Simulation summary

Na2CS3 [C2/c] was studied in r2SCAN meta-GGA, where its ε_elec from r2SCAN equals 3.77.

Within r2SCAN meta-GGA, orthorhombic In3AlN4 [Pmn2_1, No. 31] is found to have an ε_elec from r2SCAN of 6.52.

Within r2SCAN meta-GGA, monoclinic Cd2Zn2PSeSBr [P2_1, No. 4] is found to have an ε_elec from r2SCAN of 5.88.

rhombohedral MgZrS3 [R-3, No. 148] was studied in r2SCAN meta-GGA, where its ε_elec from r2SCAN equals 7.21.

hexagonal BaInGe4N7 [P6_3mc, No. 186] was studied in r2SCAN meta-GGA, where its ε_elec from r2SCAN equals 5.65.

Na2CuVSe4 [C2] was studied in r2SCAN meta-GGA, where its ε_elec from r2SCAN equals 6.40.

monoclinic LiCu3Zr2O6 [C2/m, No. 12] was studied in r2SCAN meta-GGA, where its ε_elec from r2SCAN equals 5.36.

tetragonal ZnAl2Te4 [P-42_1m, No. 113] was studied in r2SCAN meta-GGA, where its ε_elec from r2SCAN equals 7.32.

trigonal KB5C [P3_1, No. 144] was studied in r2SCAN meta-GGA, where its ε_elec from r2SCAN equals 5.77.

kesterite Cu2ZnGeS4 [I-4, No. 82] was studied in r2SCAN meta-GGA, where its ε_elec from r2SCAN equals 7.93. Experiment gives Cu2ZnGeS4 (phase not stated) an electronic permittivity of 6.3 (Sellmeier extrapolation to infinite wavelength, spectroscopic ellipsometry).

Li3Ti7Ir7Cu3Ga3Sb4 [R3] was studied in r2SCAN meta-GGA, where its ε_elec from r2SCAN equals 21.16.

Within r2SCAN meta-GGA, Be2Si2SbAs3 [C2] is found to have an ε_elec from r2SCAN of 10.49.

Within r2SCAN meta-GGA, tetragonal Al2Ge2TeO10 [P4_2/mnm, No. 136] is found to have an ε_elec from r2SCAN of 3.77.

cassiterite (SnO2) was studied in r2SCAN meta-GGA, where its ε_elec from r2SCAN equals 4.12. Experimentally, SnO2 (P42/mnm) has an electronic permittivity of 4 (rutile).

Within r2SCAN meta-GGA, monoclinic Sr2CaAl2N4 [C2/c, No. 15] is found to have an ε_elec from r2SCAN of 5.14.

tetragonal Cu4PSe4I [I-4, No. 82] was studied in r2SCAN meta-GGA, where its ε_elec from r2SCAN equals 13.01.

monoclinic Zn5O4F2 [Cm, No. 8] was studied in r2SCAN meta-GGA, where its ε_elec from r2SCAN equals 3.56.

kyawthuite (BiSbO4) was studied in r2SCAN meta-GGA, where its ε_elec from r2SCAN equals 4.83.

Within r2SCAN meta-GGA, Li4Ca4Sb3As [Pmn21] is found to have an ε_elec from r2SCAN of 8.79.

Within r2SCAN meta-GGA, tetragonal HgCd3In8Se16 [P-4m2, No. 115] is found to have an ε_elec from r2SCAN of 8.54.

Within r2SCAN meta-GGA, orthorhombic Cu3TaSe2S2 [Cmm2, No. 35] is found to have an ε_elec from r2SCAN of 6.22.

Within r2SCAN meta-GGA, triclinic (As2H4)(H2S)6(As4S4)4 [P-1, No. 2] is found to have an ε_elec from r2SCAN of 4.68.

orthorhombic CsRbCuAs [Pmn2_1, No. 31] was studied in r2SCAN meta-GGA, where its ε_elec from r2SCAN equals 6.43.

Within r2SCAN meta-GGA, orthorhombic CsDyZnSe3 [Cmcm, No. 63] is found to have an ε_elec from r2SCAN of 4.96.

orthorhombic LiAl2TaW2N6 [C222_1, No. 20] was studied in r2SCAN meta-GGA, where its ε_elec from r2SCAN equals 10.42.

Within r2SCAN meta-GGA, orthorhombic SiPSe [Pnna, No. 52] is found to have an ε_elec from r2SCAN of 7.08.

GaAl3Ge4As4O24 [P-3] was studied in r2SCAN meta-GGA, where its ε_elec from r2SCAN equals 3.75.

tetragonal InGaAs2 [I-42d, No. 122] was studied in r2SCAN meta-GGA, where its ε_elec from r2SCAN equals 12.57.

Zn2Sb(BO3)3 [P-3c1] was studied in r2SCAN meta-GGA, where its ε_elec from r2SCAN equals 3.47.

Tl3HgCdTa3O14 [C2/c] was studied in r2SCAN meta-GGA, where its ε_elec from r2SCAN equals 6.13.

Within r2SCAN meta-GGA, corundum-type Mg4Ta2O9 [P-3c1, No. 165] is found to have an ε_elec from r2SCAN of 3.59.

WTeSe [P63mc] was studied in r2SCAN meta-GGA, where its ε_elec from r2SCAN equals 13.23.